Simulation summary

L12 MnPt3 (Pm-3m); GGA-PBEsol; min. optical phonon freq. at Γ (imag. as negative): 125.0 cm-1